Calculated properties

According to sX-LDA, the (11-20) surface of NaLuSe2 (R-3m) (6.0 Å film) has a conduction band minimum below the vacuum level of 3.2 eV.

At the HLE17 level, Bi substituting for Ca in CaWO4 (I41/a) (25% Bi) shows a total spin magnetic moment of the cell of 1 μ_B and a largest on-site spin moment of 0.479 μ_B.